crystal & space group & system & functional & remark & result \\
\hline
trigonal ZrAl4C4 & P-3m1, No. 164 & F interstitial & PBEsol & - & binding energy of one added F atom 1.31 eV; volume that one added F atom takes up 6.9 Å³; change of the cell's net moment with one F atom added 0.00 μB \\
rhombohedral Hf8C4N & R-3m, No. 166 & F interstitial & r2SCAN & - & binding energy of one added F atom 4.15 eV; volume that one added F atom takes up 2.5 Å³; change of the cell's net moment with one F atom added 0.00 μB \\
hexagonal NiCu15 & P-6m2, No. 187 & F interstitial & r2SCAN & - & binding energy of one added F atom 0.08 eV; volume that one added F atom takes up 15.1 Å³; change of the cell's net moment with one F atom added 0.00 μB \\
monoclinic Ta2V3C4 & C2/m, No. 12 & F interstitial & r2SCAN & - & binding energy of one added F atom 1.92 eV; volume that one added F atom takes up 7.7 Å³; change of the cell's net moment with one F atom added 0.00 μB \\
cubic V8C7 & P4332, No. 212 & F interstitial & LDA & - & binding energy of one added F atom 2.71 eV; volume that one added F atom takes up 4.9 Å³; change of the cell's net moment with one F atom added 0.00 μB \\
Ga2SiTe & I-42d & interstitial F & r2SCAN & may include the filling of a band & binding energy of one added F atom 2.15 eV \\
orthorhombic copper manganese arsenide (MnCuAs) & Pnma, No. 62 & F interstitial & r2SCAN & may include the filling of a band, with a doubt in its output & binding energy of one added F atom 1.85 eV \\
tetragonal Co14Al & P42/mnm, No. 136 & F interstitial & r2SCAN & with a doubt in its output, with the framework broken & binding energy of one added F atom -0.11 eV \\
orthorhombic Hf2B3 & Cmcm, No. 63 & F interstitial & LDA & - & binding energy of one added F atom 2.38 eV; volume that one added F atom takes up 9.6 Å³; change of the cell's net moment with one F atom added 0.00 μB \\
orthorhombic dinickel silicide & - & F interstitial & r2SCAN & - & binding energy of one added F atom -0.88 eV; volume that one added F atom takes up 16.2 Å³; change of the cell's net moment with one F atom added 0.00 μB \\
Ca2Pd9As3 & C2/c & interstitial F & r2SCAN & - & binding energy of one added F atom 3.09 eV; volume that one added F atom takes up 20.9 Å³; change of the cell's net moment with one F atom added 0.00 μB \\
orthorhombic ZrTiN & Pmmn, No. 59 & F interstitial & r2SCAN & - & binding energy of one added F atom 3.87 eV; volume that one added F atom takes up 3.6 Å³; change of the cell's net moment with one F atom added 0.00 μB \\
hcp elemental iron & - & F interstitial & r2SCAN & - & binding energy of one added F atom 2.00 eV; volume that one added F atom takes up 12.7 Å³; change of the cell's net moment with one F atom added 1.03 μB \\
orthorhombic BaNiGe & Pnma, No. 62 & F interstitial & r2SCAN & - & binding energy of one added F atom 4.54 eV; volume that one added F atom takes up 13.4 Å³; change of the cell's net moment with one F atom added 0.00 μB \\
tetragonal WSi2 & I4/mmm & interstitial F & r2SCAN & - & binding energy of one added F atom -2.76 eV; volume that one added F atom takes up 15.9 Å³; change of the cell's net moment with one F atom added 0.00 μB \\
Zr2GaC MAX phase & - & F interstitial & r2SCAN & - & binding energy of one added F atom 3.96 eV; volume that one added F atom takes up 4.6 Å³; change of the cell's net moment with one F atom added 0.00 μB \\
hexagonal Ni5Ge2 & P63cm, No. 185 & F interstitial & PBEsol & with one Ni atom pushed out of its site & binding energy of one added F atom 0.31 eV; volume that one added F atom takes up 8.4 Å³ \\
cubic FeCo10B3 & Fm-3m, No. 225 & F interstitial & r2SCAN & with a doubt in its output & binding energy of one added F atom 1.12 eV \\
Ti4Ga2AlGe5 & I-4m2 & interstitial F & r2SCAN & - & binding energy of one added F atom 1.84 eV; volume that one added F atom takes up 14.1 Å³; change of the cell's net moment with one F atom added 0.00 μB \\
cubic Pt7Au & Fm-3m, No. 225 & F interstitial & r2SCAN & - & binding energy of one added F atom -1.83 eV; volume that one added F atom takes up 17.4 Å³; change of the cell's net moment with one F atom added 0.00 μB \\
orthorhombic NiIr2 & Immm, No. 71 & F interstitial & r2SCAN & - & binding energy of one added F atom -1.97 eV; volume that one added F atom takes up 13.4 Å³; change of the cell's net moment with one F atom added 2.67 μB \\
orthorhombic Zr4AlN2 & Cmcm, No. 63 & F interstitial & r2SCAN & - & binding energy of one added F atom 2.92 eV; volume that one added F atom takes up 7.0 Å³; change of the cell's net moment with one F atom added 0.00 μB \\
orthorhombic ordered InAs0.75P0.25 & Pmm2, No. 25 & F interstitial & r2SCAN & may include the filling of a band & binding energy of one added F atom 2.36 eV \\
trigonal ScHf3N2 & P-3m1, No. 164 & F interstitial & r2SCAN & - & binding energy of one added F atom 4.18 eV; volume that one added F atom takes up 0.9 Å³; change of the cell's net moment with one F atom added 2.04 μB \\